Task: estimate the DD-r²SCAN result for the (Be_Ga–C_O) defect complex in monoclinic gallium(III) oxide (in its lowest form at each charge) (remark: its two charges lie on unlike sites or axes; not checked against measurements).
Answer: E(+3/+1) - E_VBM 3.59 eV, pressure coefficient of the (+3/+1) transition level relative to the valence band maximum -4 meV/GPa and pressure derivative of the (+3/+1) level depth below the conduction-band minimum 49 meV/GPa

Task: estimate the HSE06 ΔSCF on r²SCAN+rVV10 geometries result for a Si atom (in a molecule with no bond to the surface; bonded to 3 O and C) of intact adsorbed SiMe(OMe)3 on α-cristobalite SiO2(101) with 4.9 single silanols per nm² (coverage 0.61 per nm²) (remark: its lab check passed, but had no case like this).
Answer: Si 2p3/2 binding energy (referenced to the vacuum level of the adsorbate-free surface, calibrated to one measured line) 108.29 eV and ΔE_B(Si 2p3/2) relative to the substrate line -0.40 eV

Task: estimate the DD-r²SCAN result for S on C's site next to interstitial C in 4H-SiC (space group P63mc) (on the quasi-cubic site of C, net spin 1 μB at charge +3 and 0 μB at charge +2, in a metastable form at charge +2) (remark: the pair isn't bound at some charges; such values missed their lab check).
Answer: E_em^vert (e⁻ capture, initial q = +3) 1.94 eV, vertical electron photoionization energy of the defect in charge state +2 3.49 eV and vertical valence-band-to-defect transition energy, initial charge +3 1.56 eV

Q: What does optB88-vdW on rev-vdW-DF2 geometries give for an ordered monolayer of the carboxylic acid C9H18O2 (R-COOH → RCOO* + ½ H2, R = octyl) on bare Ir(111) surface (3.93 molecules per nm², 1 per cell) (remark: not checked against measurements; a thicker slab probably binds a little more strongly)?
A: The reaction energy per molecule relative to the uncoated surface and gas-phase molecules (negative = favorable) is -1.68 eV.